- gaseous SnCl3(OEt), name: trichloro(ethoxo)tin: ωB97X-D3(BJ) maximum Cl–Sn–O valence angle 112 deg
- the reaction Al(CH3CH(CH2)CH3)Br* → Al(CH3CH(CH2)CH3)* + Br* on Al-terminated Al3Ti(110): RPBE//rev-vdW-DF2 (remark: this method puts whole depositions too far uphill) ΔE_rxn (species adsorbed separately) 0.12 eV
- bare Ru(0001), C atom (bonded to H and 2 C; one of 2 alike) of intact adsorbed PhSH, coverage 0.99 per nm²: r²SCAN+rVV10 (remark: at best metastable, as a reacted form is lower) bond distance R(C–H) 1.09 Å, length of the shortest carbon–carbon bond 1.43 Å, longest C–C bond length 1.44 Å, z − z(top heavy atom of the adsorbate-free surface) 2.2 Å
- amorphous In-Ga-Zn-O (In:Ga:Zn = 1:1:2), O atom (bonded to 3 In and 1 Zn; 3.55 Å from the defect) at interstitial H (charge -1; as a hydroxyl; nearest metals Zn at 2.3 Å, In at 2.5 Å, In at 2.8 Å, Zn at 2.8 Å and Ga at 3.1 Å): LAK on r²SCAN geometries (remark: such values missed their lab check; a learned potential made the glass; it may ionize in a larger cell; metals trap two of the electrons, and in HSE06 such forms are almost never as stable as charge +1; includes a lasting rearrangement of the glass) oxygen-17 quadrupolar coupling C_Q 2.55 MHz
- C2H5* → C2H4* + H* on the Al-terminated θ-CuAl2(001) surface: r²SCAN+rVV10//rev-vdW-DF2 (remark: the same calculation in rev-vdW-DF2 missed its lab check) energy barrier for the surface reaction from the adsorbed initial state 1.38 eV
- Σ53 (720)[001] symmetric tilt grain boundary in diamond-cubic Si: HSE06 (remark: not checked against measurements) work of separation per unit area 2.65 J m-2
- methylated amorphous SiO2 with 2.8 Si-CH3/nm² and 1.4 OH/nm² (model of SiOCH), full inhibitor layer of isopropanol (bound by iPrOH + OH* → C3H7O* + H2O), surface cell area 1.45 nm², 0.7 molecules nm⁻²: r²SCAN+rVV10 (remark: another form might fill its gaps; one patch of a glass that a learned potential made; the slab may have a lower form; this layer may not form) HOMO level of the slab relative to vacuum -7.24 eV, vacuum-referenced conduction band minimum (CBM) of the slab -1.34 eV
- monoclinic gallium oxide, substitutional lanthanum impurity at the gallium site, octahedral Ga site, neutral charge state, defect concentration 1 × 10²⁰ cm⁻³: HSE06 (partly with r²SCAN force constants) + T-matrix and Boltzmann transport (remark: the same calculation in r2SCAN missed its lab check) average phonon-defect scattering rate at 1.5 THz due to force-constant changes only 16 ns⁻¹, average phonon-defect scattering rate at 2 THz due to force-constant changes only 73 ns⁻¹, average phonon-defect scattering rate at 3 THz due to force-constant changes only 59 ns⁻¹, average phonon-defect scattering rate at 4 THz due to force-constant changes only 97 ns⁻¹, average phonon-defect scattering rate at 6 THz due to force-constant changes only 79 ns⁻¹